First-principles data

## RuCo3 in P-6m2, No. 187, (11-20) facet, 5.1 Å thick film
HISS results
theoretical energy gap: 0.0 eV

## In2Al3GaTe5Se in Cm, No. 8
LDA results
theoretical energy gap: 1.3 eV

## La6IrTe2 in P-62m
LDA results
theoretical energy gap: 0.0 eV

## hexagonal perovskite rubidium cobalt trichloride, (11-20) facet, 13.8 Å thick film
HISS results
remark: doubtful: the cell's symmetry or starting geometry may have kept it from a lower structure
theoretical energy gap: 4.9 eV